{"formula": "product complex of the gas-phase ligand exchange Pt(CH3)3Cp + AlH3 → PtH(CH3)3 + AlH2Cp", "case": "2S+1 = 1", "xc": "ωB97M-V//ωB97X-D3(BJ)", "remark": "not checked against measurements", "enthalpy at 298 K with respect to the infinitely separated reactants [kJ mol⁻¹]": -134.9}
{"formula": "intermediate of the gas-phase reaction Ru(cyclo[CHCHCHCHN])(EtCp) + Si(NH2)4 → Ru(EtCp)(NH2) + Si(NH2)3(cyclo[NCHCHCHCH])", "case": "singlet, whose only reacting bonds are the old Si-N and the new Ru-N; second reactant: a molecular model of an amino group; surface modeled: silicon nitride", "xc": "r2SCAN-D4//ωB97X-D3(BJ)", "remark": "not checked against measurements", "enthalpy at 298 K with respect to the infinitely separated reactants [kJ mol⁻¹]": 65.3}
{"formula": "the reactant complex of the gas-phase ligand exchange Ir(CH2CHCHCH2)Cp + AlH3 → IrH(CH2CHCHCH2) + AlH2Cp", "case": "singlet", "xc": "PW6B95-D3(BJ)//ωB97X-D3(BJ)", "remark": "not checked against measurements", "enthalpy at 298 K with respect to the infinitely separated reactants [kJ mol⁻¹]": -89.3}
{"formula": "prereaction complex for the insertion NbBr5(g) + SiF2(g) → Nb(SiBrF2)Br4(g)", "case": "2S+1 = 1", "xc": "PW6B95-D3(BJ)//ωB97X-D3(BJ)", "remark": "not checked against measurements", "enthalpy at 298 K with respect to the infinitely separated reactants [kJ mol⁻¹]": -40.5}